DFT results

UBr2F [No. 160] by r²SCAN+rVV10 -> average Bader charge of U 2.16 e, average Bader charge of Br -0.67 e, average Bader charge of F -0.82 e
orthorhombic TlBa$_2$Cu$_2$CmO$_7$ [Pmm2, No. 25] by r2SCAN meta-GGA -> total magnetization 0.00 μB per formula unit
tetragonal AuHfN (gold hafnium nitride) [I4/mmm, No. 139] by r2SCAN meta-GGA -> NN Hf–N separation 2.12 angstrom, smallest gold–gold separation d$_{min}$ 2.73 angstrom
InTe2Se [P21/m] by r²SCAN+rVV10 -> occupied Te 5p band center relative to the Fermi level -3.19 eV, Se 4p electron count per atom (filled states) 4.5, occupied Se 4p band center relative to the Fermi level -3.50 eV
monoclinic BaHISe [C2/m, No. 12] by r²SCAN+rVV10 -> electron density-of-states effective mass 2.2 mₑ, effective density of states for electrons at T = 300 K 8.3e+19 per cm³, splitting between the lowest and second-lowest conduction bands 0.37 eV, hole effective mass m$_h$* 4.1 mₑ, m*$_{DOS}$,h 6.0 mₑ, effective valence band density of states (300 K) 3.7e+20 per cm³
CaMg2Ga [P4/nmm] by r2SCAN meta-GGA -> mean Bader basin volume V$_{Bader}$ of Ca 16.1 Å³, mean Bader basin volume V$_{Bader}$ of Mg 18.2 Å³, mean Bader basin volume V$_{Bader}$ of Ga 46.4 Å³
monoclinic Ti$_3$Ni$_3$PdAs$_4$ (titanium nickel palladium arsenide) [Pm, No. 6] by r2SCAN meta-GGA -> NN Ni–As separation 2.33 angstrom, NN Pd–As separation 2.42 angstrom, NN Ti–As separation 2.48 angstrom
rhombohedral Ba$_3$Rh$_2$IrO$_9$ (barium rhodium iridium oxide) [R$\bar{3}$m, No. 166] by r2SCAN meta-GGA -> logarithmic volume derivative of the magnetic moment 0.08, incompressibility K 111 GPa
monoclinic intermetallic HfAu$_6$In [C2/m, No. 12] by r2SCAN meta-GGA -> electronic density of states at the Fermi level N(E$_F$) 0.21 per eV per atom
PuNi3-type Ir$_3$Y by r2SCAN meta-GGA -> C$_{abs}$/V of a small sphere in water (400–700 nm) 11 μm²/μm³, C$_{abs}$/V of a small sphere in water (700–1350 nm) 3.1 μm²/μm³
cubic Hf$_3$V$_3$N (hafnium vanadium nitride) [Fd$\bar{3}$m, No. 227] by r2SCAN meta-GGA -> main component V$_{zz}$ of the EFG tensor at Hf -14.4 ×10²¹ V/m², Hf quadrupolar asymmetry parameter η$_Q$ 0.30, magnitude of the Hf quadrupole coupling constant 1172 MHz, highest-frequency Hf NQR line 249 MHz, main component V$_{zz}$ of the EFG tensor at N 0.36 ×10²¹ V/m², N quadrupolar asymmetry parameter η$_Q$ 0.51
monoclinic intermetallic Mg$_2$AgAu$_2$ [C2/m, No. 12] by r2SCAN meta-GGA -> heat of formation -0.39 eV/atom
hexagonal Mg$_3$PtGa$_3$Si$_2$ (magnesium platinum gallium silicide) [P$\bar{6}$2m, No. 189] by r2SCAN meta-GGA -> 5d-projected local density of states at the Fermi level per eV per platinum atom 0.054, 4s-projected local density of states at the Fermi level per eV per gallium atom 0.034, 4p-projected local density of states at the Fermi level per eV per gallium atom 0.18, 3p-projected local density of states at the Fermi level per eV per silicon atom 0.32
Pt3Bi2 [Ibam] by r2SCAN meta-GGA -> Pt 5d electron count per atom (filled states) 9.1, occupied Pt 5d band center relative to the Fermi level -3.11 eV, Bi 6s electron count per atom (filled states) 1.8, occupied Bi 6s band center relative to the Fermi level -11.25 eV, Bi 6p electron count per atom (filled states) 3.0, occupied Bi 6p band center relative to the Fermi level -4.15 eV
trigonal Ba$_3$O$_9$Sb$_2$Sn [P$\bar{3}$m1, No. 164] by r2SCAN meta-GGA -> Sb 5s electron count per atom (filled states) 1.2, occupied Sb 5s band center relative to the Fermi level -8.27 eV, Sb 5p electron count per atom (filled states) 1.2, occupied Sb 5p band center relative to the Fermi level -7.18 eV, O 2p electron count per atom (filled states) 5.1, occupied O 2p band center relative to the Fermi level -4.87 eV
monoclinic intermetallic PdIn$_3$Sn [C2/m, No. 12] by r2SCAN meta-GGA -> main component V$_{zz}$ of the EFG tensor at Pd 1.29 ×10²¹ V/m², Pd quadrupolar asymmetry parameter η$_Q$ 0.81, magnitude of the Pd quadrupole coupling constant 20.5 MHz, highest-frequency Pd NQR line 5.60 MHz, main component V$_{zz}$ of the EFG tensor at Sn -4.51 ×10²¹ V/m², Sn quadrupolar asymmetry parameter η$_Q$ 0.77
orthorhombic intermetallic Hf$_2$Zn$_2$Sn [Cmmm, No. 65] by r2SCAN meta-GGA -> bare Drude plasma energy 3.66 eV, minimum unscreened plasma energy over polarizations 3.42 eV, lowest-energy plasmon 16.04 eV, negative of the ratio of the real to the imaginary part of the permittivity at 633 nm 0.01, solar absorptance of an opaque sample 44 %, daylight transmittance of a 10 nm film 22 %
monoclinic intermetallic Y$_2$Ni$_2$Al$_3$ [C2/m, No. 12] by r2SCAN meta-GGA -> saturation magnetic polarisation J$_s$ 0.063 T, spin polarization ratio at the Fermi level 9 %
cubic intermetallic HfRhCuSn [F$\bar{4}$3m, No. 216] by r2SCAN meta-GGA -> mean Bader basin volume V$_{Bader}$ of Hf 13.5 Å³, mean Bader basin volume V$_{Bader}$ of Rh 20.0 Å³, mean Bader basin volume V$_{Bader}$ of Cu 13.7 Å³, mean Bader basin volume V$_{Bader}$ of Sn 18.7 Å³
monoclinic intermetallic Ca$_2$InBi$_3$ [C2/c, No. 15] by r²SCAN+rVV10 -> electronic density of states at the Fermi level N(E$_F$) 0.43 per eV per atom
rhombohedral Ba$_4$Nb$_2$TcO$_{12}$ (barium niobium technetium oxide) [R3m, No. 160] by r²SCAN shifted to the HSE06 gap -> long-wavelength limit of the optical refractive index n$_∞$ 2.31, electronic dielectric constant 5.32, n at 589 nm 2.08, Δn(λ → ∞) 0.234, refractive-index anisotropy at 589 nm 0.213, energy at which direct absorption first reaches 1 per micrometre 1.62 eV
VFeRu2 [Fm-3m] by r2SCAN meta-GGA -> local magnetic moment on V 0.12 μB, local magnetic moment on Fe 3.37 μB, local magnetic moment on Ru 0.62 μB
trigonal NaAlVCl$_6$ (sodium aluminum vanadium chloride) [P$\bar{3}$1c, No. 163] by r²SCAN+U -> main component V$_{zz}$ of the EFG tensor at Cl -10.0 ×10²¹ V/m², Cl quadrupolar asymmetry parameter η$_Q$ 0.80, magnitude of the Cl quadrupole coupling constant 19.8 MHz, highest-frequency Cl NQR line 10.9 MHz
TaVSi [Pnma] by r2SCAN meta-GGA -> density of states at the Fermi level with spin-orbit coupling 0.36 per eV per atom, SOC-corrected cohesive energy 6.28 eV/atom
monoclinic CeY$_3$S$_6$ (cerium yttrium sulfide) [P2$_1$/m, No. 11] by r²SCAN shifted to the HSE06 gap -> long-wavelength limit of the optical refractive index n$_∞$ 2.37, electronic dielectric constant 5.62, n at 589 nm 2.47, Δn(λ → ∞) 0.027, refractive-index anisotropy at 589 nm 0.026, energy at which direct absorption first reaches 1 per micrometre 3.21 eV
rhombohedral CeK$_2$O$_{12}$Te$_3$ [R$\bar{3}$m, No. 166] by r²SCAN + SOC -> spin splitting of the valence band 0.00 meV, linear-in-k valence-band spin-splitting parameter 0.00 eV Å, conduction-band spin splitting 0.00 meV, conduction-band spin-splitting constant α 0.00 eV Å
tetragonal intermetallic NiAg$_3$Au$_{12}$ [P4/mmm, No. 123] by r2SCAN meta-GGA -> heat of formation -0.02 eV/atom
triclinic intermetallic MgAu$_8$Ga$_2$ [P$\bar{1}$, No. 2] by r2SCAN meta-GGA -> elastic modulus c$_{11}$ 167 GPa, elastic modulus c$_{12}$ 115 GPa, elastic modulus c$_{13}$ 102 GPa, elastic modulus c$_{22}$ 128 GPa, elastic modulus c$_{23}$ 110 GPa, elastic modulus c$_{33}$ 162 GPa
monoclinic Rh$_2$IrSe$_6$ (rhodium iridium selenide) [C2/m, No. 12] by r2SCAN meta-GGA -> Im ε$_{inter}$ at ħω = 3 eV 20, Im ε$_{inter}$ at ħω = 5 eV 7.0
monoclinic intermetallic SrPd$_2$Bi$_2$ [P2$_1$/m, No. 11] by r²SCAN+rVV10 -> mean Bader basin volume V$_{Bader}$ of Sr 20.5 Å³, mean Bader basin volume V$_{Bader}$ of Pd 23.6 Å³, mean Bader basin volume V$_{Bader}$ of Bi 28.9 Å³
BaMgH4 [Cmcm] by r²SCAN shifted to the HSE06 gap -> refractive index for 589 nm light polarised parallel to the a-axis 2.08, n (E ∥ b, λ = 589 nm) 2.03, n$_c$(589 nm) 2.05
tetragonal Rb$_6$Au$_4$F (rubidium gold fluoride) [P4/mnc, No. 128] by r2SCAN meta-GGA -> theoretical VBM–CBM gap 0.00 eV